CaGe3Se4 (R3m); B3LYP; theoretical least direct gap: 1.92 eV; theoretical band gap with spin-orbit coupling: 1.76 eV; density: 4.45 g/cm³; energy above competing phases: 43 meV/atom